optB88-vdW//rev-vdW-DF2 predicts that the dissociation step CF(a) → C(a) + F(a) on Ru(0001) with a pre-existing adlayer of 5.9 N atoms per nm² (A = 1.02 nm²) (remark: the same calculation in rev-vdW-DF2 missed its lab check on clean surfaces' barriers) has an activation barrier from the adsorbed reactant of 1.51 eV, a reverse activation barrier from the separately adsorbed products of 1.10 eV and an energy of the transition state less that on the clean surface, both relative to the gas of 1.11 eV.
PBEsol on r2SCAN+rVV10 geometries gives a free-standing (110) film of 8 cation layers cut from tetragonal (P42/nmc) HfO2 (indexed on a 3.6 × 3.6 × 5.2 Å cell, with 2 × (O replaced by 2 F) on each face per 26 Å² cell) (remark: not checked against measurements; the bare film is only metastable; it may have no barrier to the lower form; only metastable) an energy change from the bare film (per O replaced by 2 F, taking up HF and giving off H2O, negative if favorable) of -2.566 eV.